With PBEsol, we obtain for ScAg4Al (F-43m) a polycrystalline P-wave velocity of 4.636 km/s, a polycrystalline transverse sound velocity of 2.370 km/s and a Debye temperature Θ_D from the average sound velocity of 301.1 K.

Calculations on Ba3Au2Zn2As4 (P-3m1) with SevenNet-l3i5 (machine-learned potential) yield an elastic tensor component C44 of 18.84 GPa, a ν_H of 0.311, a polycrystalline P-wave velocity of 3.358 km/s, a polycrystalline transverse sound velocity of 1.757 km/s and a Debye temperature Θ_D from the average sound velocity of 195.0 K.

With r2SCAN, we obtain for PdIn₂ (I4/mcm, No. 140) ((100) biaxial strain, ε = +0.8%) a near-Fermi-level density of states (DOS, window half-width ≈ 0.2 eV) of 0.358 states/eV per atom, a strain energy per atom of 1.053 meV atom⁻¹ and an average in-plane stress (tensile positive) of 0.858 GPa.

With HISS, we obtain for Ti3Ni2In (P4/mmm) a cell volume per atom of 15.1 A^3/atom.

Calculations on ordered Mg₀.₂Zn₀.₈S₀.₂Te₀.₈ (I-4, No. 82) with PBE0-1/3 yield a calculated E_g^dir of 3.623 eV, a G_Hill of 23.38 GPa, an E_Hill of 60.89 GPa, an elastic tensor component C11 of 77.31 GPa, an elastic tensor component C12 of 35.04 GPa and an elastic tensor component C13 of 41.14 GPa.

With HSE06+D3, we obtain for SiAsS (P-1, No. 2) (uniaxially strained by +2.4% along [100]) a calculated E_g^dir of 2.636 eV, a strain energy per atom of 0.858 meV atom⁻¹ and a uniaxial stress (+ tensile, − compressive) of 0.570 GPa.

Calculations on ordered Cd₀.₇₅Zn₀.₂₅O (P-43m, No. 215) ((110) biaxial strain, ε = -1%) with MACE-MPA-0+D3(BJ) (machine-learned potential) yield a strain energy per atom of 1.098 meV atom⁻¹ and an average in-plane stress (tensile positive) of -1.134 GPa.

Calculations on Cs₂P₂SO₅ (Imm2, No. 44) with LDA yield a cell volume per atom of 21.3 A^3/atom.